DFT (r2SCAN) run on low-density amorphous InGaZnO4 (5.24 g/cm³), O atom (of a hydroxyl; neighbours Ga at 2.00 Å (which has 5 O), In at 2.16 Å (5 O); H at 0.974 Å; 0.97 Å from the defect) at interstitial H (charge -1; as a hydroxyl; nearest metals Ga at 2.5 Å, Ga at 2.7 Å, In at 2.7 Å, Ga at 3.3 Å and Zn at 3.3 Å) (remark: such values missed their lab check; a learned potential made the glass; metals trap two of the electrons, and in HSE06 such forms are almost never as stable as charge +1; includes a lasting rearrangement of the glass) finished: ¹⁷O NMR quadrupolar coupling parameter C_Q = -5.97 MHz, EFG tensor asymmetry = 0.88
DFT (r2SCAN) run on a-In–Ga–Zn–O with cation ratio In:Ga:Zn = 2:1:1, O atom (bonded to 1 In, 1 Ga and 2 Zn at 1.88 to 2.40 Å), defect-free, melt-quenched sample 3 (remark: such values missed their lab check; a learned potential made the glass) finished: ¹⁷O NMR quadrupolar coupling parameter C_Q = 3.85 MHz, EFG tensor asymmetry = 0.87
LAK on r2SCAN geometries run on amorphous-phase Ga2O3, O atom (bonded to 3 Ga; 3.83 Å from the defect) at interstitial H (charge -1; as H on metal; nearest metals Ga at 1.6 Å, Ga at 2.0 Å, Ga at 2.7 Å, Ga at 2.8 Å and Ga at 3.2 Å) (remark: such values missed their lab check; a learned potential made the glass; usually not the lowest form at this charge) finished: ¹⁷O NMR quadrupolar coupling parameter C_Q = 5.23 MHz